DFT results

Q: What does ωB97X-D3(BJ) give for the product-side complex in the gas-phase protolytic ligand exchange RuO(OH)2F2 + H2O → RuO(OH)3F + HF (singlet)?
A: The length of the Ru–F bond that is cleaved in the reaction is 3.64 Å, the Ru-F Mayer bond order (bond broken by the reaction) is 0.00, the length of the H–O bond that is cleaved in the reaction is 2.69 Å, the H-O Mayer bond order (bond broken by the reaction) is 0.00, the Ru-O internuclear distance for the bond formed in going from reactants to products is 1.85 Å and the Ru-O Mayer bond order (bond formed by the reaction) is 0.98.

Q: What does ωB97X-D3(BJ) give for the insertion channel of the gas-phase SiCl2 + RuF5 reaction leading to Ru(SiCl2F)F4 (remark: a species has a lower, rearranged form)?
A: The separation in the product of the ruthenium and fluorine atoms whose bond was cleaved is 3.22 Å, the Mayer's bond order for the ruptured ruthenium-fluorine bond in the reaction product is 0.00, the r_Ru–Si (new bond, product geometry) is 2.42 Å, the Mayer bond order of the new Ru-Si bond in the product is 0.83, the r_Si–F (new bond, product geometry) is 1.57 Å and the Mayer bond order of the new Si-F bond in the product is 1.24.

Task: estimate the ωB97X-D3(BJ) result for the reaction RuF5(g) + SiH3N(CH3)2(g) → Ru(N(CH3)2)F4(g) + SiH3F(g) (ligand exchange).
Answer: reacting Ru-F bond length in reactant 1 1.83 Å, BO_Mayer(Ru–F) of the reacting bond in reactant 1 0.89, Ru Hirshfeld charge (first reactant) 1.02 e, d(Si–N) of the reacting bond in the second reactant 1.72 Å, Mayer bond order of the second reactant's reacting silicon–nitrogen bond 1.11 and Hirshfeld charge at the Si center of the second reactant 0.34 e

Task: estimate the ωB97X-D3(BJ) result for the transition state of the gas-phase ligand exchange RuF5 + SiH(CH3)3 → RuHF4 + SiF(CH3)3 (quartet path).
Answer: Ru-F distance (breaking bond) 1.94 Å, Mayer bond order of the scissile ruthenium–fluorine bond 0.53, Si-H distance (breaking bond) 1.81 Å, Mayer bond order of the scissile silicon–hydrogen bond 0.29, bond-forming Ru···H distance 1.67 Å and Mayer bond order (MBO) of the Ru–H bond being formed 0.61